First-principles data

[r2SCAN+rVV10] calcium orthogermanate (Ca2GeO4) (Fd-3m): CBM effective mass = 0.44 m_0
[r2SCAN+rVV10] Na2AgSb (Cmcm): CBM effective mass = 0.40 m_0
[r2SCAN+rVV10] bismuth orthosilicate (Bi4Si3O12) (I-43d): CBM effective mass = 2.27 m_0
[r2SCAN+rVV10, without spin-orbit coupling, over all directions] BiCdS2Cl (Pnma): CBM effective mass = 0.43 m_0
[r2SCAN+rVV10] RbK2ScV2O8 (P-3m1): CBM effective mass = 1.58 m_0
[HSE06 with spin-orbit coupling where it matters, over all directions] Pb6GeO8 (F-43m): CBM effective mass = 0.55 m_0
[r2SCAN, without spin-orbit coupling, over all directions] Zn4Ta2O9 (P-3c1): CBM effective mass = 0.54 m_0
[r2SCAN, over all directions] BiCu16In8Al7Se16S16 (P1): CBM effective mass = 0.21 m_0
[r2SCAN+rVV10] tricalcium aluminate (Ca3Al2O6) (I4/mmm): CBM effective mass = 0.92 m_0
[HSE06 with spin-orbit coupling where it matters, over all directions] Sr4Al6WO16 (I-43m): CBM effective mass = 0.57 m_0
[HSE06 with spin-orbit coupling where it matters, over all directions] TaAsO4 (Pnna): CBM effective mass = 1.10 m_0
[r2SCAN+rVV10] NaScHfO4 (Pmc2_1): CBM effective mass = 1.48 m_0